DFT results

According to DFT-PBEsol, monoclinic RbPI6 in C2/m has a theoretical density of 4.273 g/cm^3, a mean nearest-neighbour (NN) spacing of 2.810 Å, a cell parameter a of 11.06 Å, a unit-cell parameter b of 9.153 Å, a c-axis lattice parameter of 8.300 Å and a lattice parameter β (conventional cell) of 125.7 °.